First-principles data

formula; symmetry; system; method; remark; result
beta-Si3N4; #176; complex of O replacing N and Al replacing Si, N site, CN = 3 (Si), d_avg = 1.73 Å, M = 0 μB (q = 0), 1 μB (q = -1); DD-r2SCAN; "one charge is never the lowest (negative U); one vibration describes it poorly; from an extrapolated curve; such barriers missed their lab check, and real ones can be far lower"; "classical capture barrier from the configuration-coordinate curves (electron capture at charge 0) 0.50 eV; Marcus capture barrier (electron capture at charge 0) 0.28 eV; Marcus capture barrier (hole capture at charge -1) 0.68 eV"
h-BN; P63/mmc; C on B's site next to Mg on B's site, at the measured lattice, charge +1, spin 1/2, about C1 symmetry, nucleus: N with 3 B at 1.45 to 1.46 Å, 2.41 Å from the atom with the most spin; DD-PBE0 on HSE06 geometries; the sign means little, as η is near 1; quadrupole coupling eQVzz/h of ¹⁴N 0.26 MHz
sapphire (Al2O3); -; Ta replacing Al, charge -3, spin 1/2, about C1 symmetry, nucleus: Al with 3 O at 1.83 to 1.93 Å, 2.54 Å from the atom with the most spin; HSE06 hybrid DFT; "this charge is never the stable one; the isotropic part lacks core polarization"; "isotropic ²⁷Al hyperfine coupling a -17.4 MHz; axial ²⁷Al hyperfine coupling b (A∥ = a + 2b) 4.38 MHz"
t-HfO2 (112) slab in vacuum (P42/nmc, 8 cation layers); -; top and bottom surfaces each with 1 × (3 O removed, 2 N put in their place) per 36 Å² in-plane cell, indices in the 3.6 × 3.6 × 5.2 Å basis; one-shot HSE06 on r2SCAN+rVV10 orbitals and geometries; "not checked against measurements; it may have no barrier to the lower form; only metastable; the k-mesh can miss a band edge"; "ionisation energy (mean of both faces) 6.09 eV; electron affinity (mean of both faces) 1.38 eV"
SiH2Cl2 on AlN(0001) covered by F at three-quarters of a monolayer, counted per top Al atom; -; coverage 1.00 per nm², reacted: split into SiH2Cl (on Al and F) and Cl (on Al), 1 Si-Cl bond opened; r2SCAN+rVV10; "not checked against measurements; the slab has an unscreened polarization field; other products may be lower"; reactive adsorption energy from the gas (negative if exothermic) -2.06 eV
zinc blende ZnS; #216; complex of Al replacing Zn and Ag replacing Zn, charge-state-specific ground-state geometry; HSE06 hybrid DFT; not checked against measurements; "change in formation energy at a hydrostatic volume change of -1.5% (charge 0) 51 meV; change in formation energy at a hydrostatic volume change of +1.5% (charge 0) -50 meV; change in formation energy at -2% biaxial strain in the (001) plane in the most favourable orientation (charge 0) 45 meV; change in formation energy at +2% biaxial strain in the (001) plane in the most favourable orientation (charge 0) -69 meV; change in formation energy at -1% strain under uniaxial stress along [110] in the most favourable orientation (charge 0) 11 meV; change in formation energy at +1% strain under uniaxial stress along [110] in the most favourable orientation (charge 0) -18 meV"
decomposition of adsorbed SiH2I2 to adsorbed SiH2I and adsorbed I on silicon-terminated C54 TiSi2(111) with 15.4 preadsorbed fluorine atoms per square nanometer; -; periodic surface cell of 1.36 square nanometres; optB88-vdW//rev-vdW-DF2; "the same calculation in rev-vdW-DF2 missed its lab check on clean surfaces' barriers; the surface itself rearranges; the layer rearranges into a lower form than its reference; the layer has a lower arrangement that the search missed; counts from the reactant's rearranged layer; the top may be too high, as its layer is in a higher form than the reactant's; may include a further rebuilding of the surface"; activation barrier from the adsorbed reactant 2.48 eV
alpha-quartz SiO2; #154; complex of Zr replacing Si and Hf replacing Si, charge -1, spin 1/2, about C1 symmetry, nucleus: Hf with 4 O at 1.92 to 1.95 Å, part of the defect, 3.06 Å from the atom with the most spin; PBEsol on HSE06 geometries; a lower, rearranged state exists; net spin on the atom (in its Voronoi cell) 0.211 electrons
hexagonal WC; #187; freestanding [2-1-10]-oriented nanowire, 1.86 nm in diameter,, 76 atoms per unit cell, composition W38C38, T = 300 K, transport along the wire axis; RPBE on rescaled r2SCAN geometries; not checked against measurements; "ballistic conductance (Fermi level shifted by -0.2 eV) 13.5 G₀; ballistic conductance (Fermi level shifted by -0.1 eV) 15.6 G₀; ballistic conductance (Fermi level shifted by +0.1 eV) 15.5 G₀; ballistic conductance (Fermi level shifted by +0.2 eV) 14.8 G₀"
Cl on O's site in amorphous InGaZnO4 (cooled at 3 K/ps); -; at an O site originally bonded to Zn at 1.98 Å, In at 2.15 Å, In at 2.17 Å, In at 2.19 Å; r2SCAN meta-GGA; "a learned potential made the glass; not checked against measurements; one site in one model"; Fermi level, counted upwards from the conduction band minimum, at which the ion takes two electrons and parts into a neutral O vacancy and a distant ion (charge +1) 0.72 eV
AlHI2* → AlHI* + I* on Al/Cu-terminated η2-CuAl(001) (axes b < c < a); -; -; harmonic transition-state theory on r2SCAN+rVV10//rev-vdW-DF2; the same calculation in rev-vdW-DF2 missed its lab check on barriers; "log10 of the forward rate constant in s⁻¹ (200 °C) 10.2; log10 of the forward rate constant in s⁻¹ (300 °C) 10.7; log10 of the forward rate constant in s⁻¹ (400 °C) 11.0; log10 of the backward rate constant in s⁻¹ (300 °C, per site at unit coverages) 9.6; log10 of the reaction probability per collision from the gas (300 °C) 0.0"
non-crystalline Ga-Zn oxide of metal composition Ga:Zn = 5:1; -; "Ga atom (bonded to 5 O; 3.92 Å from the defect) at an O vacancy (charge +2; the missing O was bonded to 2 Ga and 1 Zn; nearest metals Ga at 2.1 Å, Ga at 2.5 Å, Zn at 2.6 Å, Ga at 2.9 Å and Ga at 3.3 Å)"; r2SCAN meta-GGA; "such values missed their lab check; a learned potential made the glass; includes a lasting rearrangement of the glass; the sign means little, as η is near 1"; "quadrupole coupling C_Q of ⁷¹Ga 7.9 MHz; field-gradient asymmetry η 0.95"
cubic CoSi; #198; (110) cleavage, B20 structure, split where atomic planes are 0.39 Å apart, Si exposed on either face; r2SCAN meta-GGA; r2SCAN probably overstates the clean faces' magnetism; "traction (at a rigid opening of 0.15 Å) 22.2 GPa; traction (at a rigid opening of 0.3 Å) 34.1 GPa; traction (at a rigid opening of 0.45 Å) 38.5 GPa; traction (at a rigid opening of 0.52 Å) 39.0 GPa; traction (at a rigid opening of 0.6 Å) 38.4 GPa; traction (at a rigid opening of 0.8 Å) 33.9 GPa"
zinc blende GaP; -; complex of a P vacancy and Zn replacing Ga, charge-state-specific ground-state geometry; r2SCAN meta-GGA; not checked against measurements; "relaxation volume (charge 0) -8.8 Å³; slope of the formation energy with tensile biaxial strain in the (001) plane (charge 0, minimum over orientations) 35 meV/%; slope of the formation energy with tensile biaxial strain in the (001) plane (charge 0, maximum over orientations) 96 meV/%; slope of the formation energy with tensile strain under uniaxial stress along [110] (charge 0, minimum over orientations) 6 meV/%; slope of the formation energy with tensile strain under uniaxial stress along [110] (charge 0, maximum over orientations) 88 meV/%"
O vacancy with added NH near the interface of nitrided SiO2 on the polar faces of 4H-SiC; -; interface 1, 4H-SiC(0001) (Si face) against nitrided a-SiO2, site 0.9 Å into the SiO2; HISS; "one site in one model; the passivant doesn't stay bonded at the defect; includes a wider rearrangement of the stack; its rebonding leaves an atom further out short of a bond; the same calculation in HSE06 missed its lab check"; transition level above valence band of 4H-SiC (+2/0) 1.20 eV
amorphous In-Ga-Zn-O (In:Ga:Zn = 3:2:1); -; O atom (neighbours Ga at 1.92 Å (which has 5 O), In at 2.17 Å (6 O), In at 2.20 Å (5 O), In at 2.32 Å (5 O)), quenched sample no. 1, free of defects, convolved with a 1 eV broadening function, energies calibrated on the observed peak of ZnO; LAK with a full core hole on r2SCAN geometries; "such values missed their lab check; a learned potential made the glass"; "onset of the O K-edge absorption (where the cross-section reaches 0.25 Mb) 532.01 eV; centroid of the O K-edge absorption (over 528 to 548 eV) 538.42 eV; peak energy of the O K-edge absorption (1st of 2 peaks) 533.6 eV; peak energy of the O K-edge absorption (2nd of 2 peaks) 538.4 eV"